Computed values

* thermal CoSi2 ALD on Si-terminated CoSi2(111) with the β-diketonate precursor Co(acac)3 pulsed before the co-reactant SiH2I2, doses: 10 Pa for 2 s then 100 Pa for 10 s, with 5 s purges, acac: acetylacetonate: a mean-field microkinetic model on rev-vdW-DF2 (worse than guessing on published processes) (remark: this model missed its lab check; growth from the precursor alone may be false; the model has no sink for the precursor's carbon, so any that stays limits growth; no growth of CoSi2, with solid SiO2 favoured; that may be false, as this functional puts deposition too far uphill; not yet steady) net Co growth per cycle at 400 °C 0.012 atoms/nm², net Si growth per cycle at 400 °C 0.024 atoms/nm²
* CoSi growth on Co/Si-terminated CoSi(100) by thermal ALD with sequential pulses of Co(iPr2DAD)2 and SiH3Cl, doses: 10 Pa for 2 s then 100 Pa for 10 s, with 5 s purges, iPr-dad: 1,4-diisopropyl-1,4-diazabutadiene: a mean-field microkinetic model on optB88-vdW//rev-vdW-DF2 (worse than guessing on published processes) (remark: this model missed its lab check; growth from the precursor alone may be false; the model has no sink for the precursor's carbon, so any that stays limits growth; no growth of CoSi, with solid Si3N4 favoured; that may be false, as this functional puts deposition too far uphill) net Co growth per cycle at 100 °C 0.00 atoms/nm², net Si growth per cycle at 100 °C 0.00 atoms/nm²